Calculated properties

InAuS2 (space group R-3m) | HSE06 | calculated E_g (direct) 2.11 eV
Cu7B6S6 (space group R-3) | HSE06 | net magnetic moment μ 0.00 μB/atom
Nb2CuNaS4 (space group R3m) | r2SCAN | net magnetic moment μ 0.00 μB/atom
PtPdMn2 (space group I4/mmm) | r2SCAN | net magnetic moment μ 0.00 μB/atom
ThBaO3 (space group I4/mcm) | r2SCAN | density 7.54 g/cc | energy relative to the most stable decomposition products 33 meV atom⁻¹ | cohesive energy per atom 6.90 eV atom⁻¹ [measured: ThBaO3 (phase not stated): density 7.66 g/cm³ (given as specific gravity)]
orthorhombic LiVO5P | r2SCAN | atomic volume 10.5 Å3/atom
BeBCN3 (space group P21) | r2SCAN | E_f -0.82 eV atom⁻¹
Sr8Fe2As2O7 (space group R-3m) | r2SCAN | highest magnetic moment on any atom 2.79 μB | saturation magnetization 0.00 T | absolute value of the spin polarization at E_F 0.0 % | energetic preference for ferromagnetism over the lowest-lying alternative ordering -29 meV per magnetic atom
La2AsTe (space group P63/mmc) | r2SCAN | atomic volume 32.2 Å3/atom
FeF4 (space group P1) | r2SCAN+U | highest magnetic moment on any atom 3.94 μB | saturation magnetization 0.25 T | energetic preference for ferromagnetism over the lowest-lying alternative ordering -15 meV per magnetic atom
Fe2OI2 (space group I4/mmm) | r2SCAN | density 5.21 g/cc | cohesive energy per atom 3.64 eV atom⁻¹
Ru3Hf3Ge2Sb (space group P-62m) | r2SCAN | E_f -0.69 eV atom⁻¹